Ni3 S8 Ta2 in Pbam | r2SCAN meta-GGA | E_form -0.87 eV atom⁻¹
Cd2 Cl5 Rb1 in Cmcm | r²SCAN+rVV10 | crystallographic density D_x 3.88 g/cm³ | decomposition energy (negative if stable) 15 meV atom⁻¹ | cohesive energy (E_coh) 2.92 eV atom⁻¹
Ag3 Bi1 Te4 in P2/m, (110) slab | r²SCAN+rVV10 (remark: perhaps lowered by a distortion) | surface energy per unit area 0.32 J m-2
Si4 Y5 in P4_12_12 | r2SCAN meta-GGA | K_0 77 GPa
bismuth nickel manganese oxide in C2/c | r²SCAN+U+rVV10 | net spin moment 0.50 Bohr magnetons per atom; vs lab value: Bi2NiMnO6 (monoclinic double perovskite, C2): saturation moment per atom = 0.41 μB (ceramic, 5 K, magnetic hysteresis loop)
In1 Mg5 in R32 | r2SCAN meta-GGA | K_0 42 GPa
β-W-type Nb3In, (211) slab | r2SCAN meta-GGA | r2SCAN-calculated energy of nondissociative adsorption of CH4 -0.31 eV
Li2SnTeO6 in P-31c, (0001) surface | r2SCAN meta-GGA | electron affinity at the semilocal level 3.55 eV | ionisation energy I at the semilocal level 7.02 eV